Computed values

## strontium metaphosphate (SrP2O6) (space group C2/m)
PBEsol results
mean electronic relative permittivity: 3.373
long-wavelength refractive index (mean over directions): 1.837
experimental value: SrP2O6 (amorphous): refractive index = 1.5591 (at 546.06 nm, melt-quenched glass)

## Cs2CoS2F (space group P-3m1), ε_[0001] = +1.5%, uniaxial
SOGGA11 results
volume: 25 Å³/atom

## ruthenium oxide (RuO2) (space group P42/mnm), ε_[100] = +1%, uniaxial
r2SCAN results
lattice constant c: 3.104 Å
density: 7.079 g/cm³
mean distance to the nearest neighbour: 1.936 Å
shortest distance from Ru to its first shell of neighbours: 1.936 Å
longest distance from Ru to its first shell of neighbours: 1.984 Å
mean transverse strain: -0.437 %
experimental value: unstrained RuO2 (tetragonal, P42/mnm): a = 4.51, c = 3.11 Å, density = 6.97 g/cm³ (relative density)

## Mn6N (space group P-31m), -1.6% biaxial strain in the (0001) plane
TM results
density of states within about 0.2 eV of the Fermi level: 1.067 states/eV per atom
energy relative to the unstrained cell: 11.87 meV/atom
mean in-plane stress, positive in tension: -11.21 GPa

## Ba4N2FI (space group R-3m)
PET-MAD-S 1.6 (machine-learned potential) results
bulk modulus: 42 GPa

## BaAl2SiSe6 (space group P1)
r2SCAN results
volume: 27 Å³/atom

## Mg3CaO4 (space group Pmmm)
PET-OMAD-S (machine-learned potential) results
shear modulus (Hill average): 104.2 GPa
Young's modulus (Hill average): 250.2 GPa
Poisson's ratio (Hill average): 0.201
longitudinal speed of sound in a polycrystal: 8.922 km/s
transverse speed of sound in a polycrystal: 5.459 km/s
elastic Debye temperature: 819.2 K

## ScZrW4 (space group F-43m), ε_biax = -0.75% in the (111) plane
r2SCAN results
density of states within about 0.2 eV of the Fermi level: 0.654 states/eV per atom
energy relative to the unstrained cell: 2.266 meV/atom
mean in-plane stress, positive in tension: -2.720 GPa

## Cd4SnSe5 (space group I4/mmm), on the lattice of Cd4SnS5
r²SCAN+SOC results
density of states within about 0.2 eV of the Fermi level: 0.139 states/eV per atom

## CaIn2Zn2 (space group Fmmm)
HSE06 results
volume: 23 Å³/atom

## Zn3CdAl2P2N8 (space group P1)
SG4 results
hole mass (harmonic mean over directions): 1.105 m_e

## GeSSe (space group P21/c)
DD-RSH-CAM results
calculated band gap: 3.5 eV